{"formula": "GaEt3 adsorbed on α-cristobalite SiO2(101) with 4.9 Si-CH3 per nm²", "case": "0.61 intact molecules per nm²", "xc": "rev-vdW-DF2//r²SCAN+rVV10", "remark": "not checked against measurements", "adsorption energy (negative if bound) [eV]": -0.51}
{"formula": "SiH(NMe2)3 adsorbed on Si(100)-(2×1), with one Cl on each dimer atom", "case": "0.85 intact molecules per nm²", "xc": "RPBE-D3//r²SCAN+rVV10", "remark": "not checked against measurements; the gap nearly closes, so it's sensitive to the cell and method", "adsorption energy (negative if bound) [eV]": -0.47}
{"formula": "AlBr₃ adsorbed on the hydroxylated α-Al₂O₃ (0001) surface (15.3 bridging OH nm⁻²)", "case": "0.73 intact molecules per nm²", "xc": "RPBE-D3//r²SCAN+rVV10", "remark": "not checked against measurements; counts from the monomer, though the vapour can be largely dimers", "adsorption energy (negative if bound) [eV]": -2.56}